compound  space group  system  theory  remark  result
amorphous ternary oxide containing indium and gallium in a mole ratio of 2 to 1  -  O atom (neighbours In at 2.03 Å (which has 6 O), In at 2.07 Å (5 O), In at 2.15 Å (6 O); 2.72 Å from the defect) at an O vacancy holding one H (charge +1; as H on metal; the missing O was bonded to 2 In and 2 Ga; nearest metals Ga at 1.8 Å, Ga at 2.6 Å, In at 2.7 Å, Ga at 3.5 Å and Ga at 3.5 Å)  r2SCAN ΔSCF  not checked against measurements; a learned potential made the glass; includes a lasting rearrangement of the glass; without the cell's charged background, about 0.2 eV higher per unit of positive charge  core-level O 1s binding-energy shift (relative to its element's mean in the defect-free film) -0.36 eV
inward diffusion of O at the C49-TiSi2(021) surface terminated by Si  -  axes a < c < b, 1.2 O atoms/nm², from its most stable site up to 2.37 Å deep to that 2.37 to 4.73 Å deep  rev-vdW-DF2 + harmonic transition-state theory  not checked against measurements; the real surface would probably be partly covered by its own adatoms; metastable, as a structure with a displaced host atom lies lower  log10 of the rate constant in s⁻¹ (200 °C) 1.6; log10 of the rate constant in s⁻¹ (300 °C) 3.6; log10 of the rate constant in s⁻¹ (400 °C) 5.0
gaseous Rh(EtCp)(C2H4)  -  name: (ethylcyclopentadienyl)(ethylene)rhodium  binary-encounter-Bethe (BEB) theory on G0W0 levels//ωB97X-D3(BJ)  not checked against measurements  total electron-impact ionization cross section at 8 eV 0.348 Å²; total electron-impact ionization cross section at 10 eV 1.68 Å²; total electron-impact ionization cross section at 12 eV 3.54 Å²; total electron-impact ionization cross section at 15 eV 7.20 Å²; total electron-impact ionization cross section at 20 eV 14.0 Å²; total electron-impact ionization cross section at 30 eV 23.4 Å²
β-Si3N4(0001) with 6.0 NH2/nm² and 6.0 NH/nm²  -  band of the wag of CH2 bonded to C and Ru (the lower in wavenumber of 2 such; one mode per cell) at the reacting site after the step Ru(dmbd)(CO)3 → Ru(dmbd)(CO)2* + CO (dmbd = 2,3-dimethylbutadiene), cell area 1.5 nm²  r2SCAN+rVV10  such values missed their lab check in r2SCAN+rVV10; the product may have lower forms  harmonic wavenumber 895 cm-1; harmonic wavenumber with D in place of H 701 cm-1
SiC  F-43m  (100) surface, 19.6 Å slab, relaxed in the 1×1 cell, cut between atomic planes 1.09 Å apart, with Si outermost on one side and C on the other, on the side cut with Si outermost, for the C atom 1.11 Å below the outermost atom  r2SCAN meta-GGA  may depend on the slab's thickness  outward displacement from the bulk site -0.01 Å; lateral displacement from the bulk site 0.00 Å; Bader charge -2.72 e; shortest C-Si distance 1.879 Å
S-doped 4H-SiC (P6₃mc, 1.3×10²¹ cm⁻³, 2.78% of C sites substituted)  -  q = 0 dopants repeated periodically, hexagonal site bonded to 4 Si, r2SCAN lattice constants of the undoped host, Cₛ site symmetry, spin-orbit omitted  HSE06 on r2SCAN geometries  not checked against measurements; another form is close in energy, and other methods may prefer it; one dopant per cell can't show mixed charge states  number of free carriers per dopant in the host's bands 0.00
(001) CuCl2  -  reaction Cu(OH)* + Cl* → Cu vacancy + CuCl(OH)(g) at a top Cu atom (originally bonded to 4 Cl), 1.67 nm² surface cell  HSE06-D3(BJ)//r2SCAN+rVV10  not checked against measurements; a lower magnetic state may exist; its electronic state is in doubt  desorption energy of the etch product 3.96 eV
Cu diffusion along the coincidence interface of Ru(0001) with bcc Ta(110)  -  coincidence lattice with 6:5 surface cells, θ = 19.5°, ε(Ta) = 0.2%, -1.8%  RPBE  the same calculation in r2SCAN missed its lab check; an idealized interface; metastable, as the host can rebuild around the defect; may depend on the cell's width  migration barrier of the Cu interstitial or interstitialcy (along [01-10]) 1.15 eV
Mg_Ga defect near the interface between amorphous Al2O3 and the amorphous InGaZnO4 beneath it  -  5-coordinated site (all O) in amorphous InGaZnO4, 0.2 Å away from interface 2  TASK  one site in one model; a metastable level in HSE06; the glass itself may hold the carrier; involves a charge at which the stack's own anions bond to each other; the same calculation in HSE06 missed its lab check  transition level above valence band of amorphous InGaZnO4 (+1/0) 0.57 eV
Ga_Hf defect near the interface between amorphous HfO2 and the amorphous In3GaZn2O8 beneath it  -  6-coordinated site (all O) in amorphous HfO2, 1.2 Å away from interface 2  TASK  one site in one model; a metastable level in HSE06; the same calculation in HSE06 missed its lab check  transition level above valence band of amorphous In3GaZn2O8 (0/-1) 0.47 eV
Ru2Al3  I4/mmm  In on Al's site, the lowest of the inequivalent sites, rich limits set by the pure elements or spontaneous vacancies, ignoring other compounds  r2SCAN meta-GGA  not checked against measurements  solution energy (Ru-rich, In from bulk In) 0.39 eV; solution energy (Al-rich, In from bulk In) 1.66 eV
a-InGaZnO4 at a low density of 5.53 g/cm³  -  Zn atom (neighbours O at 1.94 and 1.97 Å; H at 1.64 Å; nearest metal Zn at 2.45 Å; 1.45 Å from the defect) at an O vacancy holding one H (charge 0; as H on metal; the missing O was bonded to 1 In and 2 Zn; nearest metals Zn at 1.5 Å, Zn at 2.2 Å, In at 2.3 Å, Ga at 3.0 Å and Zn at 3.4 Å)  LAK on r2SCAN geometries  not checked against measurements; a learned potential made the glass; it may ionize in a larger cell; the isotropic part lacks core polarization; this form is never the stable one in HSE06  isotropic ⁶⁷Zn hyperfine coupling 150 MHz; principal ⁶⁷Zn hyperfine value (smallest in size) 137 MHz; principal ⁶⁷Zn hyperfine value (middle in size) 141 MHz; principal ⁶⁷Zn hyperfine value (largest in size) 173 MHz
diamond-cubic Ge  Fd-3m  In on Ge's site next to In on Ge's site, net spin 0 μB at charge 0 and 1 μB at charge -1  HSE06 + one-dimensional multiphonon theory  the pair isn't bound at some charges; from an extrapolated curve; other routes probably dominate; such values missed their lab check badly, and real capture can be far faster  direct multiphonon capture cross-section at 300 K (electron capture at charge 0) 1.9e-17 cm²; direct multiphonon capture cross-section at 150 K (electron capture at charge 0) 8.1e-19 cm²; direct multiphonon capture cross-section at 450 K (electron capture at charge 0) 6.5e-17 cm²; direct multiphonon capture coefficient at 300 K (electron capture at charge 0) 4.8e-10 cm³/s; activation energy of the capture cross-section near 300 K (electron capture at charge 0) 0.10 eV
gas-phase dissociative ionization e⁻ + Hf(NH2)(NMe2) → Hf(NH2) + NMe2⁺ (rearranged) + 2 e⁻  -  -  CCSD(T)//ωB97X-D3(BJ)  not checked against measurements  thermochemical threshold energy at 0 K 9.77 eV
pristine AlN(10-10)  -  N atom (in C9H17N2Zr; bonded to 2 C and Zr, and to Al of the surface; one of 2 alike) of reacted ZrCp(NMe2)3 (split into C9H17N2Zr (on Al and N) and C2H6N (on Al)), surface coverage 0.59 nm⁻²  r2SCAN on r2SCAN+rVV10 geometries  other products may be lower  Bader charge of N (ground state) -1.43 e; Bader charge of N (with the core hole, counting its charge) -1.28 e; adsorbate's gain of Bader electrons with the core hole (which overstates the charge transfer) 0.23
amorphous In-Zn oxide (In:Zn = 5:1)  -  O atom (bonded to 3 In at 2.02 to 2.10 Å), defect-free, quenched sample 4  HSE06 on r2SCAN geometries  such values missed their lab check; a learned potential made the glass  quadrupole coupling C_Q of ¹⁷O 5.21 MHz
gaseous MgCp(NCO)  -  name: (cyclopentadienyl)(isocyanato)magnesium  binary-encounter-Bethe (BEB) theory on G0W0 levels//ωB97X-D3(BJ)  not checked against measurements  electron energy at the peak of the ionization cross section 76 eV
Hf_Si in ZrSi2(021) (Si termination, depth 0.4 Å)  -  axes c < a < b  r2SCAN+rVV10 on rescaled rev-vdW-DF2 geometries  the same calculation in rev-vdW-DF2 missed its lab check on pure metals  substitution energy (Hf taken from solid Hf, Si returned to solid Si) 1.71 eV; segregation energy (from the like site 5.3 Å deep, negative if this site is favored) -0.62 eV
amorphous ternary oxide containing gallium and zinc in a mole ratio of 5 to 1  -  O atom (bonded to 3 Ga; 1.56 Å from the defect) at an O vacancy holding two H (charge +2; as one H on metal and a hydroxyl; the missing O was bonded to 3 Ga; nearest metals Ga at 1.8 Å, Ga at 1.8 Å, Ga at 2.5 Å, Ga at 3.3 Å and Ga at 3.4 Å)  r2SCAN meta-GGA  such values missed their lab check; a learned potential made the glass; the sign means little, as η is near 1  quadrupole coupling C_Q of ¹⁷O 3.58 MHz; field-gradient asymmetry η 0.93
Ga2O3 with an amorphous structure  -  Ga atom (bonded to 4 O; 3.03 Å from the defect) at an O vacancy (charge +2; the missing O was bonded to 3 Ga; nearest metals Ga at 1.9 Å, Ga at 2.4 Å, Ga at 2.7 Å, Ga at 3.0 Å and Ga at 3.2 Å)  LAK on r2SCAN geometries  such values missed their lab check; a learned potential made the glass  quadrupole coupling C_Q of ⁷¹Ga -16.1 MHz
OH-terminated α-cristobalite SiO2(101) bearing 4.9 single Si–OH groups per square nanometer  -  S atom (in ClHSSb; bonded to H and Sb; accepting an H bond from O) of the adsorbed product of the step O-SbCl2* + H2S → O-SbCl(SH)* + HCl (earlier: SbCl3 binds at O-H and loses Cl as HCl), surface coverage 0.61 nm⁻²  PBEsol ΔSCF on r2SCAN+rVV10 geometries  its lab check passed, but had no case like this; the product may have lower forms; less sure, as electrons probably drifted into a level that the hole pulls down  core-level S 2p3/2 binding energy (from the vacuum level of the adsorbate-free surface, calibrated to one measured line) 168.64 eV
gaseous SnCl2(NHMe2)  -  name: dichloro(dimethylamine)tin  G0W0@ωB97X-D3(BJ)//ωB97X-D3(BJ)  not checked against measurements  binding energy of occupied level 14 (counted from the highest, with levels of like energy grouped) 22.4 eV; binding energy of occupied level 15 (counted from the highest, with levels of like energy grouped) 23.5 eV; binding energy of occupied level 16 (counted from the highest, with levels of like energy grouped) 23.8 eV; binding energy of occupied level 17 (counted from the highest, with levels of like energy grouped) 24.0 eV; binding energy of occupied level 18 (counted from the highest, with levels of like energy grouped) 29.8 eV
0.5 ML O(3-fold hollow)/Mo(110)-(2×1)  -  Ti atom (bonded to 4 N, and to 2 O of the surface) of intact adsorbed Ti(NMe2)4, surface coverage 0.89 nm⁻²  r2SCAN ΔSCF on r2SCAN+rVV10 geometries  its lab check passed, but had no case like this; its calibration, in a metal, may not carry over; at best metastable, as a reacted form is lower; less sure for a transition metal in a compound  core-level Ti 2p3/2 binding energy (from the Fermi level, calibrated to one measured line) 455.55 eV
titanium incorporated on the nickel sublattice at the Σ5 (210) symmetric tilt grain boundary about [001] in CsCl-type NiAl  -  boundary loaded with 2.73 solute atoms per nm²  r2SCAN meta-GGA  -  shortest Ti-Ni distance 2.39 Å; shortest Ti-Al distance 2.61 Å; expansion normal to the boundary, relative to the clean one 0.24 Å
non-crystalline Ta2O5 with 4.7 surface OH per nm²  -  reaction O-H* + O-TiCl3* → (O)2TiCl2* + HCl (later ligand exchange; following O-H* + TiCl4 → O-TiCl3* + HCl; the grafted Ti is bonded to two O and one OH of the surface), 1.27 nm² surface cell  transition-state theory on r2SCAN+rVV10  this method missed its lab check on barriers; may be largely strain; one patch of a glass that a learned potential made  log10 of the rate constant of crossing the barrier in s⁻¹ (100 °C) 2.5; log10 of the rate constant of crossing the barrier in s⁻¹ (200 °C) 4.6; log10 of the rate constant of crossing the barrier in s⁻¹ (300 °C) 6.0; log10 of the rate constant of crossing the barrier in s⁻¹ (400 °C) 7.0
c-In2O3  -  C atom occupying an O lattice site next to a Mo atom occupying an In lattice site, charge +1, on the In site with 6 O at 2.13 to 2.23 Å, atom: Mo with 1 C at 1.78 Å and 5 O at 1.95 to 2.43 Å, part of the defect  r2SCAN meta-GGA  -  Bader charge of Mo (ground state) 2.26 e
non-crystalline In–Ga–Zn oxide with [In]:[Ga]:[Zn] = 2:1:3  -  In atom (neighbours O at 2.09, 2.12, 2.17, 2.23, 2.26 and 2.35 Å; nearest metal In at 3.21 Å), quenched structure 7, no defects  HSE06 ΔSCF on r2SCAN geometries  not checked against measurements; a learned potential made the glass  core-level In 3d binding-energy shift (relative to its element's mean in the defect-free film) -0.29 eV
α-Al2O3  R-3c  Ru atom occupying an Al lattice site, charge +2, spin 3/2, about C3 symmetry, nucleus: O with 3 Al at 1.91 to 2.08 Å and 1 Ru at 1.96 Å, 1.96 Å from the atom with the most spin, mean of 3 alike  HSE06 hybrid DFT  -  isotropic ¹⁷O hyperfine coupling a -1.88 MHz; axial ¹⁷O hyperfine coupling b (A∥ = a + 2b) 2.73 MHz; quadrupole coupling eQVzz/h of ¹⁷O -3.60 MHz; field-gradient asymmetry η 0.84; net spin on the atom (in its Voronoi cell) 0.070 electrons; net s spin on the atom (in its PAW sphere) 0.001 electrons
H adsorbed on the Ir(211) surface with 1.6 preadsorbed EtCp ligands per nm²  -  surface cell area 1.82 nm²  rev-vdW-DF2  -  shortest bond from adsorbate H to surface Ir 1.79 Å
Al3Os2  I4/mmm  freestanding 1.27 nm thick membrane with (101) surface orientation, made, 21-atomic-layer slab with two Al-terminated surfaces, each cleaved 0.59 Å above the underlying Al layer  r2SCAN meta-GGA  magnetic here, unlike the bulk, perhaps spuriously; functionals differ widely on its moments  density of states at the Fermi level 0.295 states/(eV atom)
c-BN  -  vacancy-assisted diffusion of substitutional Mg on B sites, path: the lowest for long-range travel, charge -4  r2SCAN meta-GGA  the pair may not be bound; not checked against measurements  lowest principal value of the saddle's elastic dipole less the ground state's orientation average (positive if it expands the crystal) -10.1 eV; middle principal value of the saddle's elastic dipole less the ground state's orientation average (positive if it expands the crystal) -2.7 eV; highest principal value of the saddle's elastic dipole less the ground state's orientation average (positive if it expands the crystal) 17.8 eV
a single P adatom on monolayer 1T-SnS2  -  -  transition-state theory on rev-vdW-DF2 with r2SCAN+rVV10's prefactor  the same calculation in r2SCAN+rVV10 missed its lab check on barriers  rate per path of hopping in the easiest direction (25 °C) 15000 s⁻¹; rate per path of hopping in the easiest direction (100 °C) 890000 s⁻¹; rate per path of hopping in the easiest direction (250 °C) 9.5e+07 s⁻¹; rate per path of hopping in the easiest direction (400 °C) 1.3e+09 s⁻¹